DFT results

compound, space group, case, method, cell length a [Å], c-axis lattice parameter [Å], ρ_calc [g cm⁻³], avg. NN distance r_NN [Å], shortest bond length from O to its first coordination sphere [Å], maximum distance from O to its first-shell neighbors [Å]
Ga2CO, P3m1, -1.5% uniaxial strain along [11-20], PBEsol, 3.305, 5.242, 5.669, 1.963, 2.032, 2.115